First-principles data

Crystal & System & Functional & Remark & Aluminum 2p3/2 core-electron binding energy shift (ΔCEBE) from the same level in the substrate [eV] & Initial-state contribution to the Al 2p3/2 core-level shift relative to the substrate peak [eV] & ΔBE_final(Al 2p3/2) vs. substrate peak [eV] \\
\hline
amorphous Al$_{2}$O$_{3}$ with 7.2 OH groups/nm² & surface Al atom (bonded to 5 O, and to Cl of the adsorbate; 2.0 Å below the adsorbate-free surface's top heavy atom) beside intact adsorbed HfCl4, coverage 0.90 × 10¹⁴ cm⁻² & r2SCAN ΔSCF on r2SCAN+rVV10 geometries & its lab check passed, but had no case like this; one small patch, and a learned potential made the glass; the surface is metastable, as it has a lower form; a bond of the surface opens & 0.58 & 0.65 & -0.07 \\